Formula; Space group; Functional; Density of states within about 0.2 eV of the Fermi level [states/eV per atom]; Mean Fermi velocity [10⁵ m/s]
NiAs-type CoS; P6_3/mmc; DFT (PBEsol); 0.780; 3.473